Calculations on aqueous [NbO(C2H4NO2)(C2H5NO2)(OH)2] (distorted octahedral, singlet, ligand bound by 1 amine N and 2 carboxyl O, protonated at amine N; ligand, in any protonation state: glycinate) with ωB97M-V/SMD//B3LYP-D4 with no outer waters yield an IAO-derived charge on the niobium atom of 1.78 e, a total IAO charge on coordinated C₂H₄NO₂ of -0.41 e, a total IAO charge on coordinated C₂H₅NO₂ of 0.11 e, a partial charge of the oxo oxygen in the intrinsic atomic orbital basis of -0.68 e, a ⟨q_IAO⟩ of the OH ligands of -0.40 e and a most positive IAO partial charge among the hydrogen atoms of 0.413 e.